DFT results

amorphous SiO2 with 4.1 OH per nm², etch step (*O)3SiF + HF(g) → (*O)2SiF2 + *OH (HF breaking the Si-O back bond), at a site where one Si atom starts bonded to F at 1.59, O at 1.60, O at 1.63, O at 1.63 Å, 1.45 nm² cell; ωB97M-V//r2SCAN+rVV10 (remark: r2SCAN+rVV10 missed its lab check on barriers; one patch of a glass that a learned potential made; one site of one small amorphous model; the reference surface relaxed to a lower form; the surface is metastable, as it has a lower form); activation energy from the adsorbed state: 1.22 eV; apparent activation barrier relative to the separated reactants: 0.72 eV; Eb,rev: 1.78 eV
hydrogen-terminated Si(110) surface, reaction SnCl2(g) + H* → SnHCl2* (insertion in a surface bond) at a surface Si atom, lateral cell size 1.25 nm²; rev-vdW-DF2//r2SCAN+rVV10 (remark: not checked against measurements); activation energy from the adsorbed state: 1.68 eV; transition state energy ETS referenced to the non-interacting reactants: 1.11 eV; Ea (reverse): 1.37 eV; overall barrier height, max(Ej − Ei) over all states i and later states j: 1.68 eV